DFT results

one-shot HSE06 on r²SCAN+rVV10 orbitals and geometries run on freestanding ZrO2 membrane with (110) faces and 8 cation layers, derived from the tetragonal P42/nmc polymorph, indexed on a 3.6 × 3.6 × 5.2 Å cell, bare (remark: not checked against measurements; it may have no barrier to the lower form; only metastable; the k-mesh can miss a band edge) finished: mean ionization potential (IP) of the top and bottom surfaces = 8.21 eV, average electron affinity (EA) of the top and bottom surfaces = 3.31 eV, calculated bandgap (counting any surface states) = 4.90 eV
r²SCAN on HSE06 geometries run on w-AlN, B_{Al} defect, charge +1, spin 1/2, about Cs symmetry, nucleus: N with 1 B at 1.53 Å and 3 Al at 1.96 to 1.98 Å, 3.21 Å from the atom with the most spin, mean of 2 alike (remark: in a test radical the isotropic part was over 25% off the all-electron value) finished: a_iso(¹⁴N) = 1.39 MHz, ¹⁴N dipolar HFCC A_dip (A∥ = A_iso + 2A_dip) = 1.08 MHz
DD-RSH-CAM run on cubic Sc2O3 in Ia-3, Cl_{O} defect (remark: this method missed its lab check on levels) finished: emission linewidth at 300 K for hole capture by the 0 charge state = 0.72 eV
BEEF-vdW on rescaled rev-vdW-DF2 geometries run on Ag_Al in CuAl2(001) (θ phase, Al termination, depth 4.7 Å) (remark: the same calculation in rev-vdW-DF2 missed its lab check on pure metals) finished: substitutional formation energy E_form (Ag supplied by solid silver, Al removed to solid aluminum) = 0.48 eV
LAK on r²SCAN geometries run on amorphous-phase InGaZnO4, O atom (bonded to 1 Ga and 2 Zn; 3.81 Å from the defect) at an O vacancy (charge 0; the missing O was bonded to 2 In and 1 Zn; nearest metals In at 1.7 Å, In at 2.0 Å, Zn at 2.6 Å, Ga at 3.4 Å and Ga at 3.7 Å) (remark: such values missed their lab check; a learned potential made the glass) finished: ¹⁷O quadrupolar coupling constant C_Q = 4.07 MHz
DFT-r2SCAN run on HfN in Fm-3m, Ta migration by the vacancy mechanism, on Hf's site, paired with a vacancy of Hf finished: Bader charge on Ta at the saddle point = 1.76 e, magnetic moment of Ta at the transition state = 0.24 μ_B, V_rel (saddle point) = 3.4 Å^3, shortest Ta-N interatomic distance at the saddle point = 1.96 Å
DD-PBE0 on HSE06 geometries run on monoclinic HfO2 in P21/c, Al on Hf's site next to a vacancy of O, charge +2, spin 1/2, on the O site with 3 Hf at a mean 2.08 Å, about C1 symmetry, nucleus: Hf with 7 O at 2.03 to 2.25 Å, 4.69 Å from the atom with the most spin finished: Voronoi spin population of the atom = 0.002 electrons
CCSD(T)//ωB97X-D3(BJ) run on vapor-phase elimination of atomic I from BBr2I to give BBr2 (remark: not checked against measurements) finished: bond dissociation energy (BDE) at 0 K = 3.33 eV
LC-ωPBE-D3(BJ)/SMD//B3LYP-D4 run on aqueous cleavage of the Si-O bond of Si(CH=CH2)(OH)2-OSiH3 (a cluster model of a low-k film or a silane's monolayer) by H3PO4, 3 further explicit waters, etchant at 1 mol/L, associative path (remark: this method missed its lab check; in ωB97M-V/SMD it lies below a neighboring minimum, so is no barrier from that side) finished: ΔG(TS3, Si–O cleavage) vs. separated reactants at 25 °C = 68.4 kJ mol⁻¹
r²SCAN+rVV10//rev-vdW-DF2 run on AlCl2 surface species on an Al3Ta(110) slab with aluminum termination (remark: the same calculation in rev-vdW-DF2 missed its lab check) finished: formation energy, ΔE_form, using solid Al, HCl gas and H2 gas as references = -3.35 eV
r²SCAN+rVV10 run on NaCl-type Al0.83Sc0.17N with In substituting 2.08% of the cations, stress-free, one quasi-random Al39Sc8InN48 cell finished: volume per cation site = 17.78 Å^3
ωB97X-D3(BJ) run on transition state of the gas-phase reaction Hf(CH3)2Cp2 + B(OH)(OSiH3)2 → Hf(OB(OSiH3)2)(CH3)Cp2 + CH4, singlet path; second reactant: a molecular model of boron's hydroxyl; surface modeled: silica finished: imaginary frequency magnitude = 650 cm⁻¹, Hf–H distance for the extra bond between the two reactants = 2.18 Å, bond order (Mayer) of the additional Hf···H bonding interaction between the reactants = 0.14, Hirshfeld charge of the first reactant fragment = 0.11 e